Calculated properties

DFT-r2SCAN run on Mg-Pd-Pt compound Mg₂PdPt₉ (#123) finished: n(Pd 4d) per atom summed over filled states = 9.3, EF-referenced center of mass of the occupied Pd 4d partial DOS = -2.80 eV, n(Pt 5d) per atom summed over filled states = 9.0, EF-referenced center of mass of the occupied Pt 5d partial DOS = -3.36 eV
r2SCAN+rVV10 run on K₃BP₂ (#15) finished: n(K 3p) per atom summed over filled states = 6.0, occupied K 3p band center relative to the valence band maximum = -14.32 eV, n(B 2p) per atom summed over filled states = 2.6, n(P 3p) per atom summed over filled states = 4.2, occupied P 3p band center relative to the valence band maximum = -1.65 eV
r2SCAN+rVV10 run on PbSe2 (Pa-3) finished: n(Pb 6s) per atom summed over filled states = 1.9, occupied Pb 6s band center relative to the valence band maximum = -8.14 eV, n(Pb 6p) per atom summed over filled states = 1.7, n(Se 4p) per atom summed over filled states = 4.3, occupied Se 4p band center relative to the valence band maximum = -3.61 eV
r2SCAN+rVV10 run on Rb₆SrCl₈ (rubidium strontium chloride) (#225) finished: n(Rb 4p) per atom summed over filled states = 6.0, occupied Rb 4p band center relative to the valence band maximum = -8.11 eV, n(Cl 3p) per atom summed over filled states = 5.8, occupied Cl 3p band center relative to the valence band maximum = -0.38 eV